RPA@PBEsol gives MnGe$_2$ (space group #123) (spin-restricted) (remark: doubtful: it includes the strain energy of another functional's geometry) an energy relative to the FM-initialized state of 14.02 meV per Mn atom.
PBEsol gives Nb$_2$MnSe$_4$ (space group #12) (spin-restricted) (remark: doubtful) an energy relative to the FM-initialized state of 538.3 meV per Mn atom.
r2SCAN gives BaMn$_2$PSb (space group #107) (magnetic moments reversed on every other (110) plane) (remark: doubtful: it includes the strain energy of another functional's geometry) an energy relative to the FM-initialized state of -128.0 meV per Mn atom.
WC gives La$_2$MnPt$_3$As$_4$ (space group #115) (spin-restricted) (remark: doubtful: it includes the strain energy of another functional's geometry) an energy relative to the FM-initialized state of 674.4 meV per Mn atom.
r2SCAN+rVV10 predicts that MnGeSe$_4$ (space group #10) (magnetic moments reversed on every other (100) plane) (remark: doubtful: it includes the strain energy of another functional's geometry) has an energy relative to the FM-initialized state of 11.56 meV per Mn atom.
r2SCAN predicts that BaLa$_2$MnS$_5$ (space group #140) (spin-restricted) has an energy relative to the FM-initialized state of 2642 meV per Mn atom.
r2SCAN predicts that Hf$_2$MnPt$_9$ (space group #123) (magnetic moments reversed on every other (100) plane) (remark: doubtful: it includes the strain energy of another functional's geometry) has an energy relative to the FM-initialized state of 26.22 meV per Mn atom.
LDA predicts that Mn$_3$Si (trimanganese silicide) (space group #223) (magnetic moments reversed on every other (111) plane) (remark: doubtful: it includes the strain energy of another functional's geometry) has an energy relative to the FM-initialized state of 4.88 meV per Mn atom.
optB86b-vdW gives MnGaSn (space group I4/mmm) (spins alternating (001) planes) (remark: doubtful: it includes the strain energy of another functional's geometry) an energy relative to the FM-initialized state of 28.24 meV per Mn atom.
HSE06 gives MnNb$_2$S$_4$Se$_2$ (space group #156) (magnetic moments reversed on every other (0001) plane) (remark: doubtful: it includes the strain energy of another functional's geometry) an energy relative to the FM-initialized state of 8.39 meV per Mn atom.
LDA gives YMn2C2 (space group I4/mmm, #139) (spins alternating (100) planes) (remark: doubtful: it includes the strain energy of another functional's geometry) an energy relative to the FM-initialized state of -3.70 meV per Mn atom.
WC gives Rb$_2$MgMnF$_6$ (space group #225) (spin-restricted) an energy relative to the FM-initialized state of 2774 meV per Mn atom.
LDA predicts that MnAu$_3$Ga (space group #11) (spin-restricted) (remark: doubtful: it includes the strain energy of another functional's geometry) has an energy relative to the FM-initialized state of 1328 meV per Mn atom.
r2SCAN predicts that La$_2$Mn$_2$Al$_2$C (space group #12) (magnetic moments reversed on every other (010) plane) (remark: doubtful: it includes the strain energy of another functional's geometry) has an energy relative to the FM-initialized state of -29.57 meV per Mn atom.
optB88-vdW gives ZrMn$_6$AlIn$_3$Sn$_2$ (space group #187) (spin-restricted) (remark: doubtful: it includes the strain energy of another functional's geometry) an energy relative to the FM-initialized state of 283.6 meV per Mn atom.
r2SCAN gives MnPd$_8$ (space group #139) (magnetic moments reversed on every other (001) plane) (remark: doubtful) an energy relative to the FM-initialized state of 46.02 meV per Mn atom.